TASK gives O vacancy with 2 added H atoms near the amorphous Al2O3/amorphous In3GaZn2O8 interface (0.4 Å into the a-Al2O3 from interface 1) (remark: one site in one model; one charge is only metastable; the passivant doesn't stay bonded at the defect; its depth differs with its charge; the same calculation in HSE06 missed its lab check) a defect level (+3/+2) above EV of a-In3GaZn2O8 of -0.52 eV.